DFT results

PBEsol run on SrCuAs [P4/nmm] finished: formation energy from the elements = -0.70 eV per atom
PBEsol run on tetragonal calcium chromium oxide Ca2CrO4 [I4/mmm] finished: formation energy from the elements = -2.68 eV per atom
r²SCAN run on Ru5Ir [P4/mmm] finished: formation energy from the elements = 0.07 eV per atom
PBEsol run on tetragonal calcium hafnium niobium oxide CaHfNb2O8 [I-4m2] finished: formation energy from the elements = -2.98 eV per atom
RPA@r²SCAN run on trigonal tin mercury sulfide SnHgS2 [P3m1] finished: formation energy from the elements = -0.41 eV per atom
RPA@r²SCAN run on CoNi2Si3 [P4/mmm] finished: formation energy from the elements = -0.17 eV per atom
SCAN run on trigonal barium bismuth sulfide BaBi2S6 [P-31m] (remark: doubtful: it includes the strain energy of another functional's geometry) finished: formation energy from the elements = -0.35 eV per atom
PET-OMat-S (machine-learned potential) run on tetragonal TiMnPd6 intermetallic [P4/mmm] finished: formation energy from the elements = -0.47 eV per atom
PET-MAD-S 1.6 (machine-learned potential) run on triclinic Ag2MgGeSe4 [P1] finished: formation energy from the elements = -0.53 eV per atom
r²SCAN run on BaAl2PbO6 [R-3] finished: formation energy from the elements = -2.56 eV per atom
HSE06 run on hexagonal LaLuNi4Ga2 intermetallic [P-6m2] finished: formation energy from the elements = -0.56 eV per atom
PBEsol run on rhombohedral indium gallium phosphide In2Ga5P7 [R3m] finished: formation energy from the elements = -0.32 eV per atom
HSE06+D3(BJ) run on TiNbTe [P4/nmm] (remark: doubtful: it includes the strain energy of another functional's geometry) finished: formation energy from the elements = -0.52 eV per atom
r²SCAN run on orthorhombic YZn2In intermetallic [Cmcm] finished: formation energy from the elements = -0.46 eV per atom
revTPSS run on orthorhombic IrNiCuAl intermetallic [Pmmm] (remark: doubtful: it includes the strain energy of another functional's geometry) finished: formation energy from the elements = -0.37 eV per atom
PET-OMat-S (machine-learned potential) run on rhombohedral NbHf3C2N2 [R-3m] finished: formation energy from the elements = -1.33 eV per atom
PET-OMAD-S (machine-learned potential) run on trigonal calcium sodium selenide CaNa2Se2 [P-3m1] finished: formation energy from the elements = -1.39 eV per atom
PBEsol run on MnPtTe [R3m] finished: formation energy from the elements = -0.12 eV per atom
RPA@r²SCAN run on cubic RhLi7 intermetallic [Fm-3m] (remark: doubtful: it includes the strain energy of another functional's geometry) finished: formation energy from the elements = 0.01 eV per atom
r²SCAN+D3(BJ) run on monoclinic PtSeS [P2/m], P2/m ordering, 58% unlike pairs finished: formation energy from the elements = -0.47 eV per atom
r²SCAN run on CaPdSi [P21/c] finished: formation energy from the elements = -0.82 eV per atom
PBEsol+D3(BJ) run on tetragonal HgK2SiTe4 [P4_2/mcm], P-42m ordering, 0% unlike pairs (remark: doubtful: it includes the strain energy of another functional's geometry) finished: formation energy from the elements = -0.44 eV per atom
MACE-MPA-0 (machine-learned potential) run on rhombohedral vanadium tungsten nickel silicide V3WNi3Si5 [R3m] finished: formation energy from the elements = -0.11 eV per atom
r²SCAN run on tetragonal barium sodium hafnium selenide BaNa2HfSe4 [I-42m] finished: formation energy from the elements = -1.66 eV per atom
r²SCAN run on orthorhombic PtSn4 intermetallic [Ccce] finished: formation energy from the elements = -0.22 eV per atom
LAK run on IrAlO4 [Pmmn] (remark: doubtful: it includes the strain energy of another functional's geometry) finished: formation energy from the elements = -1.94 eV per atom
HSE06 run on tetragonal copper zinc germanide Cu9Zn2Ge [P4/mmm] finished: formation energy from the elements = -0.06 eV per atom
PBEsol run on orthorhombic Mg2Gd3In intermetallic [Cmmm] finished: formation energy from the elements = -0.26 eV per atom
r²SCAN run on trigonal Cd6SeTe5 [P3m1] finished: formation energy from the elements = -0.58 eV per atom
r²SCAN+SOC run on tetragonal Sn4HgS2Te3 [I4/mmm] (remark: doubtful: it includes the strain energy of another functional's geometry) finished: formation energy from the elements = -0.25 eV per atom
r²SCAN run on tetragonal MnGe4S5 [I4] (remark: not the ground state) finished: formation energy from the elements = -0.36 eV per atom
HSE06 run on cubic potassium barium arsenide KBaAs [F-43m] finished: formation energy from the elements = -0.89 eV per atom